Simulation summary

Cu (copper) in Fm-3m, atomic sulfur adsorbed on the (111) surface, stepped (557) surface, unreconstructed, close-packed {100}-faceted steps, 12.4 Å terraces, S adsorbed every 7.6 Å along the step, coordinated to 2 Cu at its edge, 2 at its base and 1 in the terrace / GGA-PBEsol (remark: not checked against measurements) / energy relative to the most stable terrace site -0.50 eV